Computed values

r²SCAN run on Ba2SrZr3O9 (space group Cmmm, orthorhombic) (remark: doubtful) finished: hole eff. mass (directional harmonic avg.) = 1.278 m0